Calculated properties

aqueous reaction H2O2 + Si(OH)3(Si(OH)3) → H2O + Si(OH)3(OSi(OH)3), in pure water, 1 M undissociated molecules, continuum solvation only | DLPNO-CCSD(T)/CBS//B3LYP-D4 plus ωB97M-V/SMD solvation (remark: checked against only a few measurements) | Gibbs energy of reaction at 25 °C -601.1 kJ/mol
clean α-Al2O3(0001) surface, reacted SiCl2 (split into Si (on O) and 2 × Cl (on Al)), adsorbed at a surface density of 0.73 × 10¹⁴ per cm² | r2SCAN on r2SCAN+rVV10 geometries (remark: other products may be lower) | shift of the vacuum level by the adsorbate (relative to the adsorbate-free surface) 1.53 eV
a-InGaO (In:Ga = 3:1), O atom (bonded to 3 In at 2.02 to 2.10 Å), defect-free, melt-quenched sample 6 | r²SCAN (remark: such values missed their lab check; a learned potential made the glass) | quadrupole coupling C_Q of ¹⁷O 6.67 MHz | field-gradient asymmetry η 0.47
gaseous Ni(CO)3(thf), name: tricarbonyl(tetrahydrofuran)nickel | binary-encounter-Bethe (BEB) theory on G0W0 levels//ωB97X-D3(BJ) (remark: not checked against measurements) | peak total electron-impact ionization cross section 25.9 Å² | electron energy at the peak of the ionization cross section 91 eV
single interstitial K atom in a-Ir45Ta55, inserted into the largest voids, then relaxed, average over sites | RPBE on r2SCAN geometries (remark: the same calculation in r2SCAN missed its lab check; a learned potential made the glass; single hops understate the barrier to diffusion) | barrier of the easiest single hop 2.18 eV
InGaZnO4 (amorphous, quench rate = 3 K/ps), O atom (bonded to 1 In, 1 Ga and 1 Zn; 2.87 Å from the defect) at an O vacancy holding one H (charge -1; as H on metal; the missing O was bonded to 2 In and 1 Zn; nearest metals In at 1.8 Å, In at 1.9 Å, Zn at 2.2 Å, Ga at 3.3 Å and Zn at 3.5 Å) | LAK on r2SCAN geometries (remark: such values missed their lab check; a learned potential made the glass; it may ionize in a larger cell; metals trap two of the electrons, and in HSE06 such forms are almost never as stable as charge +1) | quadrupole coupling C_Q of ¹⁷O 4.63 MHz
rutile GeO2 (P42/mnm), As on Ge's site next to interstitial H, charge +1, spin 1/2, about C1 symmetry, nucleus: O with 1 H at 0.99 Å, 2 Ge at 1.95 to 1.98 Å and 1 As at 2.21 Å, 2.21 Å from the atom with the most spin | HSE (remark: this charge is never the stable one) | principal ¹⁷O hyperfine value (smallest in size) -65.3 MHz | principal ¹⁷O hyperfine value (middle in size) -65.4 MHz | principal ¹⁷O hyperfine value (largest in size) -111 MHz | core-polarization part of the isotropic ¹⁷O hyperfine coupling 11.7 MHz
In interstitial at the a-SiO2/a-InGaZnO4 interface, structural model 2, distance to interface 2 = 3.7 Å, in a-SiO2, CN(O) = 4 at q = +3, CN(O) = 1 at q = +1 | r²SCAN (remark: one site in one model; includes a wider rearrangement of the stack; not converged with the cell's size; an unsure charge correction; the same calculation in HSE06 missed its lab check) | effective correlation energy U (charge +2) -1.13 eV